U7B2C7 [Cmmm, #65] by DFT-r2SCAN (remark: the magnetic order is undecided) -> maximum magnetic moment on an individual atom 1.33 μB, saturation magnetization 0.00 T, modulus of the electron spin polarization P(EF) 0.0 %
AgRuF6 [P42/mcm, #132] by DFT-r2SCAN -> maximum magnetic moment on an individual atom 1.61 μB, saturation magnetization 0.00 T, FM stabilisation energy against the most favourable competing order -1 meV per magnetic atom
GdCuOSe [P4/nmm, #129] by DFT-r2SCAN -> maximum magnetic moment on an individual atom 6.84 μB, saturation magnetization 0.00 T, FM stabilisation energy against the most favourable competing order -4 meV per magnetic atom
spinel Co2GeO4 by DFT-HSE06 -> maximum magnetic moment on an individual atom 2.63 μB, saturation magnetization 0.97 T; vs measured: ordered moment 3.2 μB (spinel, for Co, neutron diffraction)